Calculated properties

Compound, Theory, ΔE relative to P63/m [meV per atom]
γ-trisilicon tetranitride, MACE-MPA-0+D3(BJ) (machine-learned potential), 89.68